DFT results

amorphous oxide of In and Ga in the atomic ratio 3:1, O atom (neighbours Ga at 1.93 Å (which has 6 O), Ga at 1.98 Å (5 O), In at 2.24 Å (6 O), In at 2.27 Å (6 O)), defect-free, melt-quenched sample 8 by r2SCAN ΔSCF (remark: not checked against measurements; a learned potential made the glass) => core-level O 1s binding-energy shift (relative to its element's mean in the defect-free film) -0.19 eV